{"formula": "monoclinic ordered Hf1.5Zr0.5N", "sg": "No. 6", "case": "(101)-oriented surface", "xc": "DFT-r2SCAN", "surface energy [J/m2]": 2.33}
{"formula": "BaAg6O4", "sg": "Pnna", "case": "(010) surface", "xc": "DFT-r2SCAN", "surface energy [J/m2]": 0.74}
{"formula": "trigonal Ir2Cu intermetallic", "sg": "No. 164", "case": "(01-12)-oriented surface", "xc": "DFT-r2SCAN", "surface energy [J/m2]": 2.53}
{"formula": "hexagonal H1 Si3 Y5", "sg": "No. 193", "case": "(0001)-oriented surface", "xc": "DFT-r2SCAN", "surface energy [J/m2]": 1.15}
{"formula": "pyrochlore La2Ti2O7", "sg": "No. 227", "case": "(331)-oriented surface", "xc": "DFT-r2SCAN", "surface energy [J/m2]": 1.00}
{"formula": "monoclinic Hg8In intermetallic", "sg": "No. 12", "case": "(130)-oriented surface", "xc": "r2SCAN+rVV10", "surface energy [J/m2]": 0.44}
{"formula": "alpha-Pr", "case": "(20-21)-oriented surface", "xc": "DFT-r2SCAN", "surface energy [J/m2]": 0.89}
{"formula": "monoclinic B1 K3 P2", "sg": "No. 15", "case": "(110)-oriented surface", "xc": "DFT-r2SCAN", "surface energy [J/m2]": 0.27}